amorphous InGaZnO4 (cooled at 3 K/ps), In atom (neighbours O at 2.09, 2.10, 2.11 and 2.18 Å; nearest metal In at 3.24 Å; 2.22 Å from the defect) with the most spin in its sphere at an O vacancy with one H 2.8 Å away (charge 0; as H on metal; the missing O was bonded to 1 Ga and 3 Zn; the metals nearest to the vacant site are Zn at 1.9 Å, In at 2.2 Å, Zn at 2.6 Å, Zn at 2.7 Å and Zn at 3.1 Å); DFT (r2SCAN) (remark: not checked against measurements; a learned potential made the glass; it may ionize in a larger cell; this method's Ga and In couplings were 30 to 70% too small in two measured radicals; the isotropic part lacks core polarization; this form is never the stable one in HSE06); isotropic ¹¹⁵In HFCC 1696 MHz; weakest principal hyperfine coupling to the indium-115 nucleus 1652 MHz; principal value of A(¹¹⁵In) with the second-largest magnitude 1655 MHz; principal hyperfine parameter Aii of ¹¹⁵In (largest in magnitude) 1782 MHz
amorphous indium gallium zinc oxide with an atomic ratio of In:Ga:Zn = 2:3:1, In atom (neighbours O at 2.08, 2.10, 2.13, 2.19 and 2.31 Å; nearest metal Ga at 3.03 Å; 5.51 Å from the defect) at an O vacancy holding one H (charge 0; as H on metal; the missing O was bonded to 1 In and 2 Ga; nearest metals Ga at 1.8 Å, Ga at 2.0 Å, In at 2.5 Å, In at 2.6 Å and Ga at 3.5 Å); LAK on r2SCAN geometries (remark: not checked against measurements; a learned potential made the glass; it may ionize in a larger cell; the isotropic part lacks core polarization; this form is never the stable one in HSE06); isotropic ¹¹⁵In HFCC 302 MHz; weakest principal hyperfine coupling to the indium-115 nucleus 299 MHz; principal value of A(¹¹⁵In) with the second-largest magnitude 300 MHz; principal hyperfine parameter Aii of ¹¹⁵In (largest in magnitude) 307 MHz